{"compound": "interstitial nitrogen in an a-ZrO₂ stack contacted on both sides by TiN(001) electrodes, with an O excess of 5.2 nm⁻²", "system": "d = 0.9 Å from the electrode's outermost plane, interface 1, 8.6×10¹³ cm^-2", "method": "HSE06", "remark": "one site in one model", "Bader electrons gained by the electrode from the defect": -0.98, "Bader charge on N [e]": -1.04}